Q: What does transition-state theory on ωB97M-V//r2SCAN+rVV10 give for the reaction O-[C3H7Cl2Si]* + HfCl4 → O-HfCl3* + [C3H7Cl2Si]Cl* at a full inhibitor layer of trichloro(propyl)silane (bound by Si(nPr)Cl3 + H* → SiC3H7Cl2* + HCl; 2.5 per nm²), less one molecule per cell, on amorphous HfO2 surface bearing 6.7 OH groups per nm² (1.19 nm² cell, gas at 10 Pa) (remark: not checked against measurements; an unconfirmed saddle; one patch of a glass that a learned potential made; with estimated vibrations)?
A: The log10 of the rate constant from the adsorbed state in s⁻¹ at 250 °C is -2.1.